Pd3Te2Se2 (space group Cm) by PET-MAD-S 1.6 (machine-learned potential) (remark: doubtful: it includes the strain energy of another functional's geometry) => energy relative to the composition-weighted average of Pd₃Te₄ and Pd₃Se₄ in their R-3m forms -1.651 meV per atom